Calculated properties

formula & system & method & remark & nuclear quadrupole coupling constant C_Q of ¹⁷O [MHz] & asymmetry parameter η of the electric field gradient tensor \\
\hline
amorphous mixed oxide of indium, gallium and zinc in the atomic proportions 4:2:3 & O atom (bonded to 2 In and 2 Zn at 1.89 to 2.16 Å), defect-free, quenched sample 4 & r2SCAN & such values missed their lab check; a learned potential made the glass & -2.35 & 0.40 \\